{"compound": "bare Cu(111)", "system": "intact adsorbed SiPh(OMe)3, coverage 0.67 per nm²", "method": "r²SCAN on r²SCAN+rVV10 geometries", "work function after adsorption [eV]": 3.49}
{"compound": "bare Pd(111)", "system": "reacted B2H6 (split into B2H5 (on Pd) and H (on Pd)), coverage 0.95 per nm²", "method": "r²SCAN on r²SCAN+rVV10 geometries", "remark": "other products may be lower", "work function after adsorption [eV]": 5.11}
{"compound": "H/Ru(0001) (1 ML, fcc hollow)", "system": "intact adsorbed HexSH, θ = 0.99 nm⁻²", "method": "r²SCAN on r²SCAN+rVV10 geometries", "work function after adsorption [eV]": 4.63}
{"compound": "pristine titanium (0001) substrate", "system": "reacted HfCl4 (split into Cl2Hf (on Ti) and 2 × Cl (on Ti)), θ = 0.84 nm⁻²", "method": "r²SCAN on r²SCAN+rVV10 geometries", "remark": "other products may be lower", "work function after adsorption [eV]": 3.87}
{"compound": "clean NiSi(010) slab (Miller indices referred to the Pnma cell with b shortest)", "system": "intact adsorbed Si(OEt)4, θ = 0.44 nm⁻²", "method": "r²SCAN on r²SCAN+rVV10 geometries", "remark": "the thin slab distorts; the surface is metastable, as it has a lower form", "work function after adsorption [eV]": 3.43}
{"compound": "bare Mo(110)", "system": "intact adsorbed HI, coverage 0.89 per nm²", "method": "r²SCAN on r²SCAN+rVV10 geometries", "remark": "at best metastable, as a reacted form is lower", "work function after adsorption [eV]": 4.16}
{"compound": "adsorbate-free cubic-phase TaN(100) with structural distortion", "system": "reacted GaCl3 (split into Cl2Ga (on Ta) and Cl (on Ta)), θ = 0.65 nm⁻²", "method": "r²SCAN on r²SCAN+rVV10 geometries", "remark": "the thin slab distorts; the surface is metastable, as it has a lower form; other products may be lower", "work function after adsorption [eV]": 3.98}
{"compound": "pristine TiN(100)", "system": "reacted Br2 (split into 2 × Br (on Ti)), θ = 0.86 nm⁻²", "method": "r²SCAN on r²SCAN+rVV10 geometries", "remark": "other products may be lower", "work function after adsorption [eV]": 4.56}